With r2SCAN, we obtain for Sn2TaNbO7 (Cm) an εs of 35.
Calculations on MgSnN2 (No. 122) with PBEsol (remark: doubtful) yield an εs of 10.
With r2SCAN, we obtain for Mg2Sb2O7 (No. 12) an εs of 10.
Calculations on BaMgS2O8 (No. 148) ((10-10) biaxial strain, ε = +2.4%) with r2SCAN yield an εs of 8.
Calculations on CaAl2TiO6 (No. 148) with PBEsol yield an εs of 17.
With r2SCAN, we obtain for Cs2PdF6 (P-3m1) (at 5 GPa) an εs of 5.
With PBEsol, we obtain for Na2TlInF6 (No. 146) (+4.5% shear, axes [0001] and [11-20]) an εs of 8.
Calculations on Ca3S2BrCl (No. 8) with r2SCAN yield an εs of 8.
With r2SCAN, we obtain for LiCd2AlSe4 (No. 82) (under 2 GPa pressure) an εs of 8.
Calculations on ScBiSbInO6 (No. 146) with r2SCAN yield an εs of 13.
With r2SCAN, we obtain for CdHfN2 (No. 166) ((0001) biaxial strain, ε = -1.6%) (remark: doubtful: two programs disagree under PBEsol) an εs of 54.
With PBEsol, we obtain for Ag2AlBTeSe3 (No. 1) (remark: doubtful) an εs of 11.